Computed values

## α-cristobalite SiO2(101) with 4.9 single silanols per nm², band of the O-H stretch of OH bonded to Si (one mode per cell) at the reacting site before the step O-SiMe3* + MgCp2 → O-Mg(C5H5)* + Si(C5H5)Me3 (earlier: SiMe3(NMe2) binds at O-H and loses NMe2 as HNMe2), 1.6 nm² cell
DFT (PBEsol) results
remark: not checked against measurements
out-of-plane IR intensity per cell: 32 km/mol